crystal, space group, method, monolayer ionization potential [eV], vacuum level offset ΔE_vac between the two sides of an isolated layer [eV], calculated ΔEg (free-standing 1L − bulk) [eV], areal magnetization of an isolated monolayer [μB per nm²], E_exf [meV Å⁻²]
2H-NbS2, P6_3/mmc, optB86b-vdW, 6.22, 0.00, 0.00, 0, 29.2